## monoclinic HfO$_2$ (P2$_1$/c, no. 14), carbon–calcium complex (C$_\text{O}$–Ca$_\text{Hf}$), charge 0, spin 1, on the O site with 3 Hf at a mean 2.08 Å, about C1 symmetry, nucleus: O with 1 C at 1.33 Å, 2 Hf at 2.11 to 2.80 Å and 1 Ca at 2.25 Å, 1.33 Å from the atom with the most spin
DD-PBE0 on HSE06 geometries results
¹⁷O hyperfine coupling (A$_{xx}$ + A$_{yy}$ + A$_{zz}$)/3: -11.8 MHz
anisotropic ¹⁷O hyperfine coupling constant b (A∥ = a + 2b): 11.7 MHz
nuclear quadrupole coupling constant of ¹⁷O: -6.20 MHz
integrated spin magnetization in the atom's Voronoi volume: 0.273 electrons

## theta-Al$_2$O$_3$, vacancy–vacancy complex (v$_\text{O}$–v$_\text{O}$), charge -1, spin 1/2, on the O site with 3 Al at a mean 1.83 Å and the O site with 3 Al at a mean 1.79 Å, about C1 symmetry, nucleus: O with 3 Al at 1.79 to 1.87 Å, 4.2 Å from the atom with the most spin
r2SCAN on HSE06 geometries results
remark: in a test radical the isotropic part was over 25% off the all-electron value
¹⁷O hyperfine coupling (A$_{xx}$ + A$_{yy}$ + A$_{zz}$)/3: -39.4 MHz
anisotropic ¹⁷O hyperfine coupling constant b (A∥ = a + 2b): -2.98 MHz